Calculated properties

When the band of the O-H stretch of OH bonded to Si (one mode per cell) at the reacting site before the step Mg-O-H* + HfCl4 → Mg-O-HfCl3* + HCl (earlier: MgCp2 binds at O-H and loses Cp as CpH, then H2O replaces the grafted group's Cp with OH, releasing CpH) on α-cristobalite SiO2(101) with 4.9 single silanols per nm² (1.6 nm² cell) is calculated with r2SCAN+rVV10 (remark: other bonds also changed, which the equation doesn't show), the mean bond distance of the stretching bonds is 0.964 Å and the bond-projected interatomic force constant in Cartesian coordinates is 48.9 eV/Å².

When the band of the Hf-O stretch of OH bonded to two Hf (the lower in wavenumber of 2 such; one mode per cell) at the reacting site after the step O-H* + HfBr4 → O-HfBr3* + HBr on (-111) facet of monoclinic HfO2 hydroxylated to 2.3 terminal and 2.3 bridging OH sites per nm² (1.3 nm² cell) is calculated with r2SCAN+rVV10 (remark: the product may have lower forms), the mean bond distance of the stretching bonds is 2.142 Å and the bond-projected interatomic force constant in Cartesian coordinates is 6.5 eV/Å².

When the band of the C-H stretch of CH3 bonded to N (mixed with the antisymmetric C-H stretch of CH3 bonded to N; the 3rd highest in wavenumber of 7 such; one mode per cell) at the reacting site after the step Ta(NMe2)5 → Ta(NMe2)4* + NMe2* on bare Ru(0001) (1.0 nm² cell) is calculated with DFT (PBEsol) (remark: another conformer than in r2SCAN+rVV10; the product may have lower forms), the mean bond distance of the stretching bonds is 1.113 Å.

We ran DFT (PBEsol) on the band of the free N-H stretch of hydrogen-bonded NH2 bonded to Hf and Si (one mode per cell) at the reacting site after the step N-H* + Hf(NMe2)4 → N-Hf(NMe2)3* + HNMe2 on β-Si3N4(10-10) with surface densities of 4.5 nm⁻² for NH2 and 4.5 nm⁻² for NH (1.3 nm² cell) (remark: the product may have lower forms) and found that its mean bond distance of the stretching bonds is 1.030 Å.

We ran r2SCAN+rVV10 on the band of the symmetric C-H stretch of CH3 bonded to Si (one mode per cell) at the reacting site after the step SiHMe3 → SiMe3* + H* on bare Mo(110) surface (1.1 nm² cell) (remark: the product may have lower forms) and found that its mean bond distance of the stretching bonds is 1.096 Å and its bond-projected interatomic force constant in Cartesian coordinates is 29.8 eV/Å².

We ran rev-vdW-DF2 on the band of the Si-C stretch of CH3 bonded to Si (one mode per cell) at the reacting site after the step SiH3CH3(g) → SiH3* + CH3* (at the two atoms of one dimer (bare Si and bare Ge)) on Si(001)-(2×1):H surface (termination intact outside the sites involved) (2.4 nm² cell) (remark: the product may have lower forms) and found that its mean bond distance of the stretching bonds is 1.897 Å.